r2SCAN+rVV10 run on β-HgS (F-43m), Co substituting for Hg, 1 in 16 finished: net spin magnetisation per cell = 2.926 μB, maximum site-projected spin moment = 2.364 μB
r2SCAN+rVV10 run on IrRh₂Pt (P4/mmm, #123), Mn_{Rh} center, 1 of 16 replaced (remark: doubtful) finished: net spin magnetisation per cell = 1.845 μB